Task: estimate the HSE06 result for an iridium dopant on an arsenic site in monoclinic As₂Se₃ (4e Wyckoff site, 3 Se neighbours, mean distance 2.43 Å).
Answer: nearest-neighbour Ir–As distance, charge state -2 2.43 Å, Ir off-site displacement, q = -2 1.29 Å, nearest-neighbour Ir–As distance, charge state -3 2.39 Å and Ir off-site displacement, q = -3 1.31 Å